Simulation summary

formula & symmetry & case & method & result & measured \\
\hline
monoclinic CoSi$_{31}$B$_{16}$P$_{16}$ & C2, monoclinic & - & r2SCAN meta-GGA & shear modulus 97 GPa; Young's modulus 231 GPa & - \\
triclinic Pd$_{13}$Sn$_{2}$ & P$\bar{1}$, triclinic & - & r2SCAN meta-GGA & density 11.61 g/cm³; energy above competing phases -5 meV/atom; cohesive energy 4.28 eV/atom; states at Fermi level 0.76 per eV per atom & - \\
orthorhombic Sc$_{6}$SbS$_{4}$ & Cmcm, orthorhombic & - & r²SCAN+rVV10 & density 4.09 g/cm³; energy above competing phases 21 meV/atom; cohesive energy 5.47 eV/atom; states at Fermi level 0.67 per eV per atom & - \\
orthorhombic dinickel nitride (Ni$_{2}$N) & Pnnm, orthorhombic & - & r2SCAN meta-GGA & bulk modulus 199 GPa & - \\
orthorhombic Zr$_{5}$Ga$_{6}$ & Cmmm, orthorhombic & - & r2SCAN meta-GGA & mean energy of a set of vacancies 2.11 eV & - \\
orthorhombic NbPt$_{2}$Cu & Pmmn, orthorhombic & (001) surface & the study of adsorption in HSE06+D4 (starting from r²SCAN's structures) & adsorption energy of CO by HSE06+D4 -1.67 eV & - \\
monoclinic Cd$_{3}$In$_{2}$Te$_{6}$ & C2, monoclinic & - & HSE06 hybrid DFT & calculated least direct gap 1.47 eV; calculated band gap with spin-orbit coupling 1.19 eV & Cd3In2Te6 (phase not stated): band gap = 1.3 eV (single crystal) \\
Sc2SbTe & P63/mmc & - & r²SCAN+rVV10 & net moment 0.00 μB/atom & - \\